DFT results

When N migration by the vacancy mechanism in 3C-SiC (F-43m) (path: the lowest for long-range travel, on C's site, paired with a vacancy of C, charge +1) is calculated with DFT (PBEsol) (remark: a rival form or path lies close; not checked against measurements), the ΔP_min, lowest principal value of the transition-state elastic dipole tensor less the orientational average of the ground-state one (P > 0 for expansion) is -10.6 eV, the middle eigenvalue of ΔP = P_saddle − ⟨P_ground state⟩, with ⟨ ⟩ the average over orientations (positive for lattice expansion) is -6.6 eV and the ΔP_max, largest principal elastic dipole of the transition state after subtracting the orientation-averaged ground-state dipole (positive for dilatation of the crystal) is 22.6 eV.